Calculated properties

| Compound | Functional | Remark | Result |
|---|---|---|---|
| ZrSi contact on Si (100), with interfacial Be | DFT-r2SCAN | - | interfacial energy 1.61 J/m² |
| Ni3Ge contact on AlGaN2 (000-1) | r²SCAN with HSE06 band edges | this method failed its lab check | Schottky barrier to the conduction band 2.24 eV; Schottky barrier to the valence band 1.95 eV |